DFT (r2SCAN) run on orthorhombic strontium calcium titanium oxide (SrCaTi2O6) [No. 63] finished: electric field gradient Vzz at Sr = 1.63 ×10²¹ V/m², electric field gradient asymmetry η at the strontium nucleus = 0.40, magnitude of e²qQ/h at the Sr site = 12.0 MHz, highest Sr NQR frequency = 1.98 MHz, electric field gradient Vzz at Ca = -3.10 ×10²¹ V/m², electric field gradient asymmetry η at the calcium nucleus = 0.56
r2SCAN+U+rVV10 run on rhombohedral silver manganese chloride (Ag2MnCl6) [No. 148] finished: electric field gradient Vzz at Cl = 17.1 ×10²¹ V/m², electric field gradient asymmetry η at the chlorine nucleus = 0.40, magnitude of e²qQ/h at the Cl site = 33.9 MHz, highest Cl NQR frequency = 17.4 MHz
DFT (r2SCAN) run on tetragonal Mo-Pt-Cu compound MoPt6Cu [No. 123] finished: electric field gradient Vzz at Mo = -1.62 ×10²¹ V/m², electric field gradient asymmetry η at the molybdenum nucleus = 0.00, magnitude of e²qQ/h at the Mo site = 0.864 MHz, highest Mo NQR frequency = 0.259 MHz, electric field gradient Vzz at Cu = 0.57 ×10²¹ V/m², electric field gradient asymmetry η at the copper nucleus = 0.00
r2SCAN+rVV10 run on triclinic C13H11Cl2NO4 [No. 2] finished: electric field gradient Vzz at N = 2.36 ×10²¹ V/m², electric field gradient asymmetry η at the nitrogen nucleus = 0.02, magnitude of e²qQ/h at the N site = 1.17 MHz, highest N NQR frequency = 0.882 MHz
DFT (r2SCAN) run on LaYPd2Ga2 [P-3m1] finished: electric field gradient Vzz at Pd = 13.8 ×10²¹ V/m², electric field gradient asymmetry η at the palladium nucleus = 0.00, magnitude of e²qQ/h at the Pd site = 220 MHz, highest Pd NQR frequency = 66.0 MHz, electric field gradient Vzz at Ga = 14.1 ×10²¹ V/m², electric field gradient asymmetry η at the gallium nucleus = 0.00
r2SCAN+rVV10 run on Ge2IrTe2Se2 [C2/m] finished: electric field gradient Vzz at Se = -21.3 ×10²¹ V/m², electric field gradient asymmetry η at the selenium nucleus = 0.52
DFT (r2SCAN) run on Ni15Zn4Al [P4/mmm] finished: electric field gradient Vzz at Al = -0.17 ×10²¹ V/m², electric field gradient asymmetry η at the aluminum nucleus = 0.00, magnitude of e²qQ/h at the Al site = 0.619 MHz, highest Al NQR frequency = 0.186 MHz
r2SCAN+rVV10 run on orthorhombic calcium silver phosphide (Ca3AgP) [No. 62] finished: electric field gradient Vzz at Ag = 7.15 ×10²¹ V/m², electric field gradient asymmetry η at the silver nucleus = 0.48, electric field gradient Vzz at P = -1.18 ×10²¹ V/m², electric field gradient asymmetry η at the phosphorus nucleus = 0.73
DFT (r2SCAN) run on monoclinic Ag-In-Ga compound AgIn6Ga2 [No. 12] finished: electric field gradient Vzz at Ag = -6.24 ×10²¹ V/m², electric field gradient asymmetry η at the silver nucleus = 0.12, electric field gradient Vzz at Ga = -3.91 ×10²¹ V/m², electric field gradient asymmetry η at the gallium nucleus = 0.44, magnitude of e²qQ/h at the Ga site = 16.2 MHz, highest Ga NQR frequency = 8.33 MHz
r2SCAN+rVV10 run on C5H11Cl2O3V [P-1] finished: electric field gradient Vzz at V = 6.36 ×10²¹ V/m², electric field gradient asymmetry η at the vanadium nucleus = 0.83, magnitude of e²qQ/h at the V site = 8.00 MHz, highest V NQR frequency = 1.59 MHz
DFT (r2SCAN) run on cubic Ca3NF3 [No. 221] finished: electric field gradient Vzz at Ca = -8.23 ×10²¹ V/m², electric field gradient asymmetry η at the calcium nucleus = 0.00, magnitude of e²qQ/h at the Ca site = 8.12 MHz, highest Ca NQR frequency = 1.74 MHz, electric field gradient Vzz at N = 0.00 ×10²¹ V/m², electric field gradient Vzz at F = -2.24 ×10²¹ V/m²
r2SCAN+rVV10 run on Fr2NaYbCl6 [Fm-3m] finished: electric field gradient Vzz at Fr = -0.20 ×10²¹ V/m², electric field gradient asymmetry η at the francium nucleus = 0.00, electric field gradient Vzz at Na = -0.009 ×10²¹ V/m², electric field gradient asymmetry η at the sodium nucleus = 0.00, magnitude of e²qQ/h at the Na site = 0.024 MHz, highest Na NQR frequency = 0.012 MHz